First-principles data

| Compound | Case | Method | Remark | Result |
|---|---|---|---|---|
| clean Ru(0001) | band of the antisymmetric C-H stretch of CH3 bonded to three Ru (2 modes per cell) at the reacting site after the step InMe3 → InMe2* + Me*, lateral cell size 1.0 nm² | r²SCAN+rVV10 | such values missed their lab check in r2SCAN+rVV10; the product may have lower forms | minimum harmonic wavenumber among the band's modes 2825 cm⁻¹; position of the band's highest-lying mode in the harmonic approximation 2855 cm⁻¹ |
| GaAs (F-43m) with Sn on 3.12% of the As sites (6.9×10²⁰ cm⁻³) | periodic array of neutral dopants, at the undoped r2SCAN lattice, no spin-orbit coupling | HSE06 on r²SCAN geometries | not checked against measurements | free-hole-to-acceptor ratio p/N_A 1; calculated bandgap of the undoped material 1.304 eV |
| bare Au(111) | ordered monolayer of the phosphonic acid C11H23O3P (R-PO(OH)2 → RPO3H* + ½ H2, R = undec-10-enyl), 3.43 molecules per nm², 1 per cell | rev-vdW-DF2 | this kind of calculation missed its lab check; such tilts were far too large; without the herringbone reconstruction | θ_tilt of the chains (vs surface normal) 54 degrees |
| ordinary near-interface O atom in the HfO2/Si(001) system | 0.0 Å into the Si from interface 1, the upper (001) face of Si against HfO2, total charge +1, reaction: H in a bond of the channel → H on the interface's O | r²SCAN + harmonic transition-state theory | one path at one site in one model; an end point may not be fully relaxed; only H's modes are counted; no tunnelling; not checked against measurements | H/D KIE for the forward step at 125 °C 2.4; H/D KIE for the forward step at 400 °C 1.8 |